crystal & symmetry & case & method & remark & result & observed \\
\hline
HfPbSe₃ & Amm2 & - & r2SCAN meta-GGA & - & effective mass of electrons 0.44 mₑ & - \\
In₂NiSn & P3m1 & - & PET-OMat-S (machine-learned potential) & - & shear modulus (VRH average) 3.05 GPa; aggregate Young's modulus Y (VRH) 8.94 GPa; C11 40.31 GPa; C12 38.41 GPa; C13 43.24 GPa; C33 76.12 GPa & - \\
C₁₁H₁₅CuCl₂N₂O₂ & P1 & - & rVV10 & doubtful: the cell isn't fully relaxed & effective mass of electrons 5.73 mₑ & - \\
theta-aluminium oxide & C2/m & - & HSE06+BSE & - & refractive index at 589 nm including excitonic effects 1.802 & Al2O3 (sapphire, R-3c): refractive index 1.768 (single crystal, at 587.6 nm) \\
In₃Ni₂Mn & P4/mmm & at 6 GPa & HSE06 hybrid DFT & - & computed VBM–CBM gap 0.00 eV & - \\
Ta₃Hf₂Cr₃C₈ & P2/m & - & HISS & - & computed VBM–CBM gap 0.00 eV & - \\
Mn₃B₂ & P4/mbm & at 6 GPa & r2SCAN meta-GGA & - & density of states within about 0.2 eV of the Fermi energy 0.536 states/eV per atom; spin polarization near E_F 43.72 %; max. atomic spin moment m_s 2.043 μB & - \\
SnGe₂O₄ & Pmc2₁ & - & HSE06 hybrid DFT & - & computed VBM–CBM gap 2.31 eV & - \\
Al2Nb2C3 & C2/m & - & PET-MAD-S 1.6 (machine-learned potential) & - & lowest zone-center optical phonon frequency (negative if imaginary) 175.2 cm⁻¹ & - \\
NiMo₂W & R3̄m & on the lattice of NbMo2Ni & DFT (PBEsol) & - & computed VBM–CBM gap 0.00 eV & - \\
Ba3Sn2O7 & Cmmm & - & mBEEF & - & computed direct gap E_g,dir 2.659 eV & - \\
PdNiK₄Se₄ & C2/m & - & GW (G0W0 from r2SCAN) & - & computed VBM–CBM gap 1.58 eV & - \\
NaTaF6 & P42/mcm & - & DFT (PBEsol) & - & C44 -1.34 GPa & - \\
ordered In₀.₇₅Ga₀.₂₅Se & R3m & +2% biaxial strain in the (0001) plane & HSE06+D3 & - & a-axis lattice constant 4.033 Å; c-axis lattice parameter 50.51 Å; ρ_calc 5.113 g cm⁻³; mean distance to the closest neighbouring atom 2.616 Å; shortest In–neighbor distance in the first coordination shell 2.631 Å; distance from indium to the furthest atom in its first coordination sphere 2.791 Å & - \\
HI₃ & P2₁/m & - & sX-LDA & - & computed direct gap E_g,dir 1.367 eV & - \\
GaAlPd₅Ag & I4mm & - & PET-OMat-S (machine-learned potential) & - & bulk modulus 138 GPa & - \\
PtCrF₆ & P3̄1c & - & r2SCAN meta-GGA & - & total magnetic moment per atom 0.50 μB per atom & - \\
Pt₂SrO₆ & P3̄1m & - & PET-OMat-S (machine-learned potential) & - & lowest zone-center optical phonon frequency (negative if imaginary) 111.8 cm⁻¹ & - \\
Sn₃Si₂GeN₈ & Cm & at 2.5 GPa & PET-OMAD-S (machine-learned potential) & - & volume 10.9 Å³ per atom & - \\
Sn₅AuCo₄ & P4/mmm & - & r2SCAN meta-GGA & doubtful: it includes the strain energy of another functional's geometry & formation energy 0.27 eV/atom & - \\
C₄H₄GaI₃N₂ & P1̄ & - & r2SCAN+rVV10 & - & computed VBM–CBM gap 2.49 eV & - \\
CdAgSbS₄ & I4̄ & on the lattice of AgCdPS4 & DFT (PBEsol) & - & C33 37.10 GPa; C44 18.56 GPa; VRH Poisson's ratio 0.366; longitudinal acoustic velocity (polycrystalline average) 3.175 km s⁻¹; polycrystalline transverse sound velocity 1.459 km s⁻¹; Debye temperature derived from elastic moduli 171.0 K & - \\
Ca3Mg2Cu2As4 & P-3m1 & - & DFT (PBEsol) & - & formation energy -0.87 eV/atom & - \\
Al5As4Sb & Imm2 & +3.6% biaxial strain in the (001) plane & HSE06 hybrid DFT & - & distance from aluminum to the furthest atom in its first coordination sphere 2.678 Å; strain along the (001) plane normal -3.545 % & - \\